Calculated properties

crystal & space group & case & functional & remark & result \\
\hline
ordered Zr₀.₅Ti₀.₅N & P6̄m2 & (112̄0)-oriented surface, slab thickness = 7.6 Å & vdW-DF-cx & doubtful: it includes the strain energy of another functional's geometry & surface energy per unit area 3.1 J/m^2 \\
ordered W₀.₅Mo₀.₅ & Cmmm & (010)-oriented surface, slab thickness = 8.9 Å & DFT-PBE & - & electronic density of states near the Fermi level (within about 0.2 eV) 0.798 states/eV per atom \\
C₅GeSi₆ & Pmm2 & - & DFT-r2SCAN & - & electronic density of states near the Fermi level (within about 0.4 eV) 0.076 states/eV per atom \\
F₂V & P4₂/mnm & (001)-oriented surface, slab thickness = 4.9 Å & PBE+U & doubtful: it includes the strain energy of another functional's geometry & surface energy per unit area 1.1 J/m^2 \\
NbO₅Ta & Pm & nitrogen substitutional on oxygen (N_O) (next to 2 Ta), site fraction 1/20 & HSE06@PBE & - & calculated E_LUMO − E_HOMO 2.108 eV; total spin magnetic moment of the cell 1 μ_B; maximum local spin moment 0.264 μ_B \\
ordered Zr₀.₅Ti₀.₅S₂ & P3̄m1 & arsenic substitutional on sulfur (As_S) (next to 3 Zr), site fraction 1/16 & DFT (LDA) & - & calculated E_LUMO − E_HOMO 0.000 eV \\
IOY & - & atomically thin sheet & DFT-PBEsol & - & CBM depth below vacuum 2.8 eV \\
ordered Al₀.₂₅In₀.₅Ga₀.₂₅As₀.₅Sb₀.₅ & Pmm2 & neutral missing indium atom (V_In), vs. pure elements, 32 atoms/cell & DFT-PBEsol & - & defect formation energy 2.1 eV \\